Computed values

Compound  Space group  Theory  Result
LiFe2SiP  No. 107  GGA-PBEsol  second-order elastic constant C33 233.0 GPa; second-order elastic constant C44 49.58 GPa; Poisson's ratio (Voigt–Reuss–Hill average) 0.312; longitudinal sound velocity v_l (polycrystalline) 6.981 km/s; isotropic aggregate V_S 3.652 km/s; Debye characteristic temperature from elastic data 519.3 K
PtPdNi2Si2  P4mm  HSE06  second-order elastic constant C33 389.2 GPa; second-order elastic constant C44 89.92 GPa; Poisson's ratio (Voigt–Reuss–Hill average) 0.331; longitudinal sound velocity v_l (polycrystalline) 5.606 km/s; isotropic aggregate V_S 2.820 km/s; Debye characteristic temperature from elastic data 406.0 K
Hf3C2N  No. 139  GGA-PBEsol  second-order elastic constant C33 585.2 GPa; second-order elastic constant C44 187.4 GPa; Poisson's ratio (Voigt–Reuss–Hill average) 0.195; longitudinal sound velocity v_l (polycrystalline) 6.385 km/s; isotropic aggregate V_S 3.930 km/s; Debye characteristic temperature from elastic data 565.2 K
Pd-In compound Pd5In  No. 155  GGA-PBEsol  second-order elastic constant C33 285.1 GPa; second-order elastic constant C44 39.97 GPa; direction-averaged ω_p 4.700 eV; intraband plasma energy for polarisation parallel to the basal plane 5.183 eV; free-carrier plasma energy in the c direction 3.543 eV; direction-averaged ρλ 10.86 10⁻¹⁶ Ω m²
SnGeSi6  No. 111  r²SCAN  second-order elastic constant C33 143.2 GPa; second-order elastic constant C44 70.60 GPa; Poisson's ratio (Voigt–Reuss–Hill average) 0.216; Vickers hardness H_V from an empirical formula 8.919 GPa; longitudinal sound velocity v_l (polycrystalline) 6.931 km/s; isotropic aggregate V_S 4.174 km/s
Ca-Pd-Zn compound Ca4PdZn  No. 123  GGA-PBEsol  second-order elastic constant C33 43.65 GPa; second-order elastic constant C44 16.58 GPa; direction-averaged ω_p 3.727 eV; intraband plasma energy for polarisation parallel to the basal plane 3.473 eV; free-carrier plasma energy in the c direction 4.189 eV; direction-averaged ρλ 20.01 10⁻¹⁶ Ω m²
tantalum copper germanide TaCuGe  No. 129  GGA-PBEsol  second-order elastic constant C33 288.3 GPa; second-order elastic constant C44 67.27 GPa; direction-averaged ω_p 2.622 eV; intraband plasma energy for polarisation parallel to the basal plane 2.555 eV; free-carrier plasma energy in the c direction 2.750 eV; direction-averaged ρλ 31.45 10⁻¹⁶ Ω m²
Ta4TiN5  P-6m2  GGA-PBEsol  second-order elastic constant C33 836.7 GPa; second-order elastic constant C44 209.5 GPa; Poisson's ratio (Voigt–Reuss–Hill average) 0.219; longitudinal sound velocity v_l (polycrystalline) 7.002 km/s; isotropic aggregate V_S 4.199 km/s; Debye characteristic temperature from elastic data 633.1 K
YIrPO  No. 129  GGA-PBEsol  second-order elastic constant C33 149.0 GPa; second-order elastic constant C44 39.05 GPa; Poisson's ratio (Voigt–Reuss–Hill average) 0.297; longitudinal sound velocity v_l (polycrystalline) 4.913 km/s; isotropic aggregate V_S 2.640 km/s; Debye characteristic temperature from elastic data 354.3 K
Pd-Rh-In compound Pd2RhIn3  No. 164  GGA-PBEsol  second-order elastic constant C33 244.2 GPa; second-order elastic constant C44 27.88 GPa; Poisson's ratio (Voigt–Reuss–Hill average) 0.406; longitudinal sound velocity v_l (polycrystalline) 4.194 km/s; isotropic aggregate V_S 1.671 km/s; Debye characteristic temperature from elastic data 220.0 K
Y-Ni-Cu-Al compound Y3Ni2CuAl3  No. 189  GGA-PBEsol  second-order elastic constant C33 135.0 GPa; second-order elastic constant C44 67.97 GPa; Poisson's ratio (Voigt–Reuss–Hill average) 0.299; longitudinal sound velocity v_l (polycrystalline) 5.388 km/s; isotropic aggregate V_S 2.884 km/s; Debye characteristic temperature from elastic data 366.8 K
La3In2Ga  P-3m1  GGA-PBEsol  second-order elastic constant C33 112.2 GPa; second-order elastic constant C44 21.04 GPa; Poisson's ratio (Voigt–Reuss–Hill average) 0.315; longitudinal sound velocity v_l (polycrystalline) 3.515 km/s; isotropic aggregate V_S 1.829 km/s; Debye characteristic temperature from elastic data 200.1 K
hafnium zirconium tantalum germanide HfZrTa2Ge2  No. 107  HSE06  second-order elastic constant C33 334.1 GPa; second-order elastic constant C44 89.11 GPa; Poisson's ratio (Voigt–Reuss–Hill average) 0.291
tantalum palladium germanide TaPdGe  No. 186  GGA-PBEsol  second-order elastic constant C33 230.9 GPa; second-order elastic constant C44 55.62 GPa; direction-averaged ω_p 2.812 eV; intraband plasma energy for polarisation parallel to the basal plane 2.379 eV; free-carrier plasma energy in the c direction 3.522 eV; direction-averaged ρλ 18.81 10⁻¹⁶ Ω m²
W-Ta-Pd compound WTaPd4  No. 123  GGA-PBEsol  second-order elastic constant C33 311.1 GPa; second-order elastic constant C44 117.3 GPa; direction-averaged ω_p 6.198 eV; intraband plasma energy for polarisation parallel to the basal plane 6.790 eV; free-carrier plasma energy in the c direction 4.798 eV; direction-averaged ρλ 7.672 10⁻¹⁶ Ω m²
Ba-Mg-Al compound BaMg6Al2  No. 123  GGA-PBEsol  second-order elastic constant C33 53.05 GPa; second-order elastic constant C44 35.96 GPa; Poisson's ratio (Voigt–Reuss–Hill average) 0.224; longitudinal sound velocity v_l (polycrystalline) 5.387 km/s; isotropic aggregate V_S 3.213 km/s; Debye characteristic temperature from elastic data 363.5 K